When ordered In<sub>0.5</sub>Al<sub>0.5</sub>N (P3m1, trigonal) (ε_[0001] = -3%, uniaxial) is calculated with GGA-PBEsol, the lowest zone-center optical phonon frequency (negative if imaginary) is 144.9 1/cm.
When WC-type niobium nitride (P-6m2, hexagonal) (ε_[0001] = +0.5%, uniaxial) is calculated with GGA-PBE, the lowest zone-center optical phonon frequency (negative if imaginary) is 506.3 1/cm.
We ran MACE-MPA-0 (machine-learned potential) on TaNbP2 (Imm2) (+1% uniaxial strain along [100]) and found that its lowest zone-center optical phonon frequency (negative if imaginary) is 119.9 1/cm.
We ran MACE-MPA-0 (machine-learned potential) on Ru2CoNiSi8 (C2/m) and found that its lowest zone-center optical phonon frequency (negative if imaginary) is 85.74 1/cm.
We ran GGA-PBEsol on NaMgAlSe<sub>3</sub> (C2/c, monoclinic) and found that its lowest zone-center optical phonon frequency (negative if imaginary) is -153.3 1/cm.
We ran optB88-vdW on 1T-niobium ditelluride (P-3m1, trigonal) (+1.12% [1-100]/[0001] shear strain) and found that its lowest zone-center optical phonon frequency (negative if imaginary) is 106.5 1/cm.
We ran LAK on hafnium silicate (F-43m, cubic) and found that its lowest zone-center optical phonon frequency (negative if imaginary) is 34.66 1/cm.
We ran PET-OMAD-S (machine-learned potential) on lithium thiophosphate (I-42m, tetragonal) (at 2.5 GPa) and found that its lowest zone-center optical phonon frequency (negative if imaginary) is 88.21 1/cm.
We ran MACE-MPA-0 (machine-learned potential) on TaRuO<sub>4</sub> (P2<sub>1</sub>/c, monoclinic) and found that its lowest zone-center optical phonon frequency (negative if imaginary) is -84.26 1/cm.
We ran GGA-PBE on MgZnO2 (R3m) (+1.2% uniaxial strain along [11-20]) and found that its lowest zone-center optical phonon frequency (negative if imaginary) is 117.5 1/cm and its mean clamped-ion dielectric constant is 3.840.
When Heusler MnRu<sub>2</sub>Ge is calculated with GGA-PBEsol (remark: not the ground state), the lowest zone-center optical phonon frequency (negative if imaginary) is 197.0 1/cm.
We ran MACE-MPA-0 (machine-learned potential) on MgIn2SiO6 (I4/m) and found that its lowest zone-center optical phonon frequency (negative if imaginary) is -262.7 1/cm.
We ran GGA-PBEsol on hcp scandium (P6<sub>3</sub>/mmc, hexagonal) (+2.25% (10-10) biaxial strain, out-of-plane dimension fixed) and found that its lowest zone-center optical phonon frequency (negative if imaginary) is 129.9 1/cm.
When Sr2HfRuO6 (P4/mmm) is calculated with SevenNet-0 (machine-learned potential), the lowest zone-center optical phonon frequency (negative if imaginary) is 51.74 1/cm.
When wurtzite zinc oxide (P6<sub>3</sub>mc, hexagonal) (+1.5% [11-20]/[0001] shear strain) is calculated with LDA, the lowest zone-center optical phonon frequency (negative if imaginary) is 94.44 1/cm.
We ran MACE-MPA-0 (machine-learned potential) on a freestanding sheet of chromium(III) chloride (biaxially strained in plane by +2%) and found that its lowest zone-center optical phonon frequency (negative if imaginary) is 95.13 1/cm.